{"formula": "trigonal Ca3 P2", "sg": "P-3m1", "xc": "HSE06", "calculated direct gap Eg^dir [eV]": 2.66}
{"formula": "hexagonal Na2 Se2", "sg": "P6₃/mmc", "xc": "HSE06", "atomic volume [A^3/atom]": 25.7}
{"formula": "hexagonal Ag1 Ge1 Lu1", "sg": "P-62m", "xc": "r²SCAN", "density ρ [g/cc]": 10.04, "decomposition energy (negative if stable) [meV per atom]": -57, "E_coh per atom [eV per atom]": 4.33, "density of states at the Fermi energy [per eV per atom]": 0.10}
{"formula": "cubic Cu1 Mn1 Ti2", "sg": "Fm-3m", "xc": "r²SCAN", "net spin moment [μB/atom]": 0.00}
{"formula": "hexagonal Hf2 Ni3 Si1", "sg": "P6₃/mmc", "xc": "the RPA on the bulk modulus (on r2SCAN's orbitals)", "random phase approximation (RPA) bulk modulus B [GPa]": 186.7}
{"formula": "Na2PtSe2", "sg": "Cmc21", "xc": "HSE06+D3", "calculated bandgap [eV]": 1.85}
{"formula": "monoclinic C2 Nb2 Ti1", "sg": "C2/m", "xc": "r²SCAN", "ΔHf [eV per atom]": -0.74}
{"formula": "orthorhombic Er3 N4 Zr1", "sg": "Cmmm", "xc": "r²SCAN", "ΔHf [eV per atom]": -2.07}
{"formula": "monoclinic Ba1 Mo2 O9 Se1", "sg": "P2₁", "xc": "r²SCAN", "atomic volume [A^3/atom]": 14.3}
{"formula": "tetragonal Ca1 N1 Ni1", "sg": "P4₂/mmc", "case": "(001) facet, no spin", "xc": "r²SCAN", "surface energy per unit area [J m-2]": 1.45}
{"formula": "Ruddlesden-Popper Sr₃Mo₂O₇", "xc": "r2SCAN+DMFT at 600 K, paramagnetic", "maximum persistent local magnetic moment along one axis in the paramagnetic state (DMFT) [μ_B]": 0.76, "gap in the paramagnetic DMFT spectral function [eV]": 0.0}
{"formula": "NbMnB3", "sg": "Cmcm", "xc": "r²SCAN", "atomic volume [A^3/atom]": 9.0}